Computed values

Within r2SCAN, K3CePa2O9 (P-3m1) is found to have a calculated VBM–CBM gap of 0.00 eV.